Calculated properties

Calculations on CH3 loss from Si(CH3)2(OC(CH3)(CHC(CH3)(O)))* to give Si(CH3)(OC(CH3)(CHC(CH3)(O)))* and CH3* on Ir(111) with optB88-vdW//rev-vdW-DF2 (remark: not checked against measurements) yield a reaction energy with each species adsorbed separately of -0.30 eV.